First-principles data

half-Heusler TiNiSb, Cu_Ni, 1 out of 8; TM (remark: doubtful: it includes the strain energy of another functional's geometry); ΔE_sub 1.5 eV
Pt2AgGa [P4/mmm], Al substituting for Ga, 1 in 8; PET-MAD-S 1.6 (machine-learned potential); ΔE_sub -1.0 eV